Calculated properties

| Compound | System | Method | Inward force on the departing fragment at 10.19 fs [eV/Å] | Inward force on the departing fragment at 22.07 fs [eV/Å] | Inward force on the departing fragment at 35.23 fs [eV/Å] | Inward force on the departing fragment at 57.23 fs [eV/Å] | Inward force on the departing fragment at 116.63 fs [eV/Å] | Inward force on the departing fragment at 233.23 fs [eV/Å] |
|---|---|---|---|---|---|---|---|---|
| initially clean Si(100)-p(2×2) (asymmetric dimers) with 6.8 HCl/nm² added | recoil ejection of Cl from the surface, kick along the outward normal to the Cl atom, which has 1 Cl-Si bond to the surface and is outermost, 1.18 nm² cell at 0 K, one trajectory after a recoil of 4.811 eV, the departing fragment being the kicked atoms with any ligands that hung on them, less any that have broken away | r2SCAN molecular dynamics | 1.93 | 2.47 | 2.61 | 2.76 | 1.38 | -0.05 |